1. MnCoS2 (P-3m1), (10-10) surface, 11.3 Å film: GGA-PBE (remark: doubtful: it includes the strain energy of another functional's geometry) surface energy 0.57 J/m2
2. tetragonal PtCuAl4(100) surface (No. 97), 6.1 Å thin film: PET-OMat-S (machine-learned potential) surface energy 1.24 J/m2
3. orthorhombic tridymite (SiO2) (No. 20), (110) surface, 13.2 Å thin film: GGA-PBEsol (remark: doubtful: it includes the strain energy of another functional's geometry) surface energy 1.84 J/m2; vs observed: SiO2 (amorphous): mean surface energy = 0.259 J/m² (296 K, heat of solution)
4. α-Zr(0001) surface (No. 194), 12.8 Å thin film: RPBE surface energy 1.48 J/m2; vs observed: Zr (α (hcp), P63/mmc): mean surface energy = 1.9 J/m²
5. trigonal HgZnSeTe(11-20) surface (No. 156), 10.8 Å thin film: PET-MAD-S 1.6 (machine-learned potential) surface energy 0.24 J/m2
6. 4H-ZnS(10-10) surface, 6.7 Å thin film: Stillinger-Weber (force field) surface energy 1.03 J/m2
7. orthorhombic NbPt2(001) surface (No. 71), 4.2 Å thin film: GGA-PBEsol surface energy 2.62 J/m2
8. tetragonal SnSb(110) surface (No. 123), 8.7 Å thin film: GGA-PBEsol surface energy 0.55 J/m2
9. B2 RuAl(110) surface, 6.3 Å thin film: GGA-PBE (remark: doubtful: it includes the strain energy of another functional's geometry) surface energy 2.21 J/m2
10. orthorhombic Ni2CuSn(100) surface (No. 40), 8.5 Å thin film: GGA-PBEsol surface energy 1.42 J/m2
11. MoRuN2 (Pnnm), (100) surface, 9.9 Å film: GGA-PBE surface energy 0.96 J/m2
12. monoclinic ordered Ta0.5Nb0.5P(010) surface (No. 7), 18.7 Å thin film: r²SCAN surface energy 2.32 J/m2
13. tetragonal BaTe3(100) surface (No. 113), 7.9 Å thin film: GGA-PBE (remark: doubtful: it includes the strain energy of another functional's geometry) surface energy 0.08 J/m2
14. trigonal CdHgZnSe3(11-20) surface (No. 156), 8.6 Å thin film: Stillinger-Weber (force field) surface energy 0.72 J/m2
15. β-MnB(001) surface, 8.1 Å thin film: GGA-PBE (remark: doubtful: it includes the strain energy of another functional's geometry) surface energy 3.25 J/m2
16. zinc-blende InSb (F-43m), (110) surface, 11.7 Å film: GGA-PBE surface energy 0.36 J/m2
17. hexagonal AlCu(11-20) surface (No. 187), 13.8 Å thin film: GGA-PBE (remark: doubtful: it includes the strain energy of another functional's geometry) surface energy 1.06 J/m2
18. orthorhombic ordered Ga0.2Al0.8As(100) surface (No. 44), 6.0 Å thin film: GGA-PBEsol surface energy 0.84 J/m2
19. tetragonal LaSbOSe2(100) surface (No. 129), 8.1 Å thin film: MACE-MPA-0 (machine-learned potential) surface energy 0.40 J/m2
20. tetragonal TaWMo(100) surface (No. 107), 6.4 Å thin film: SevenNet-0 (machine-learned potential) surface energy 3.53 J/m2
21. tetragonal LaRu2P2(101) surface (No. 139), 3.8 Å thin film: PW91 (remark: doubtful: it includes the strain energy of another functional's geometry) surface energy 1.51 J/m2
22. theta-Al2O3(100) surface, 5.7 Å thin film: PET-OMAD-S (machine-learned potential) surface energy 0.69 J/m2; vs observed: Al2O3 (phase not stated): mean surface energy = 0.905 J/m² (face)
23. h-MgO(10-10) surface, 12.2 Å thin film: MACE-MPA-0 (machine-learned potential) surface energy 1.02 J/m2; vs observed: MgO (Fm-3m): mean surface energy = 1 J/m² (298 K)
24. CdZn2O3 (Imm2), (010) surface, 10.0 Å film: SevenNet-l3i5+D3(BJ) (machine-learned potential) surface energy 1.13 J/m2
25. monoclinic Ge2BiSbTe5(010) surface (No. 8), 9.1 Å thin film: GGA-PBEsol surface energy 0.27 J/m2
26. TaNb3Mo2 (P-3m1), (11-20) surface, 4.6 Å film: GGA-PBE (remark: doubtful: it includes the strain energy of another functional's geometry) surface energy 2.42 J/m2
27. MgZnO2 (R3m), (11-20) surface, 8.2 Å film: r²SCAN (remark: doubtful: it includes the strain energy of another functional's geometry) surface energy 1.30 J/m2
28. marcasite FeTe2(001) surface (No. 58), 7.8 Å thin film: GGA-PBEsol (remark: doubtful: it includes the strain energy of another functional's geometry) surface energy 1.15 J/m2
29. Au (Fm-3m), (111) surface, 12.0 Å film: r²SCAN (remark: doubtful: it includes the strain energy of another functional's geometry) surface energy 0.88 J/m2; vs observed: Au (fcc, Fm-3m): mean surface energy = 1.4 J/m² (solid surface tension)
30. rhombohedral NaBiTe2(11-20) surface (No. 160), 5.2 Å thin film: PET-OMAD-S (machine-learned potential) surface energy 0.18 J/m2
31. ScInN2 (R-3m), (11-20) surface, 8.2 Å film: GGA-PBE surface energy 1.98 J/m2
32. L21 Co2MnGa(110) surface, 6.0 Å thin film: GGA-PBEsol surface energy 2.44 J/m2